DFT results

Al2AsP (Cm), under uniaxial strain of -0.5% in the [100] direction / GFN1-xTB (tight binding) / volume 21.4 Å³/atom
ε-InSe (P-6m2) / PBE+D4 / volume 29.2 Å³/atom
CoGeIrSi (P2_1), under uniaxial strain of +1% in the [001] direction / r2SCAN / volume 12.9 Å³/atom
GeTiO4 (Pmn21) / PBEsol / volume 9.9 Å³/atom
GaInP2 (P3m1) / PET-OMAD-S (machine-learned potential) / volume 22.7 Å³/atom
Pt2NiCu9 (P4/mmm), -3% biaxial strain in the (110) plane / EAM (force field) / volume 11.4 Å³/atom
AgLi3Ni3O8 (R-3m), under 10 GPa / PET-OMat-S (machine-learned potential) / volume 9.0 Å³/atom
O5TiW (Pmn2_1) / WC / volume 13.1 Å³/atom
AuNiSe2 (Amm2) / PBEsol / volume 20.7 Å³/atom
Co6Fe6NiPt (P4mm), under uniaxial strain of +1.5% in the [100] direction / EAM (force field) / volume 11.5 Å³/atom
GeSi3 (P3m1), -1.5% biaxial strain parallel to (0001) / Tersoff (force field) / volume 20.2 Å³/atom
InN4Sc2Y (R3m) / r2SCAN / volume 12.5 Å³/atom